Simulation summary

We ran VASP (PBE) and PyCCE on the NV defect (q = −1) in (−1, −1, 0)%-strained diamond with Si in each of three side positions (0.5% of C as C-13, 3.5% of Si as Si-29) and found that its Fermi contact interaction for carbon-13 at C1 is 124 MHz, its number of nuclear spins usable as memories per center is 0.228, its free-induction decay time T_2* is 4.22 µs and its spin coherence time T_2 is 1.88 ms.

When ClV⁺ in 3C-SiC at (0, 0, +1)% strain, 0.8% ¹³C and 1.4% ²⁹Si is calculated with VASP (PBE) and PyCCE, the Fermi contact interaction for carbon-13 at C1 is 36.1 MHz, the number of nuclear spins usable as memories per center is 0.218, the free-induction decay time T_2* is 4.23 µs and the spin coherence time T_2 is 2.86 ms.

When the neutral SV center in 3C-SiC with 2.7% ¹³C and 7% ²⁹Si under (0, 0, +1)% strain is calculated with VASP (PBE) and PyCCE, the Fermi contact interaction for carbon-13 at C1 is 33.4 MHz, the number of nuclear spins usable as memories per center is 0.938, the free-induction decay time T_2* is 1.13 µs and the spin coherence time T_2 is 0.964 ms.